First-principles data

Within LDA, TiAg2Al (No. 225) is found to have a density of states N(E) averaged over approximately E_F ± 0.2 eV of 0.576 states/eV per atom and an average Fermi velocity of 3.945 10⁵ m/s.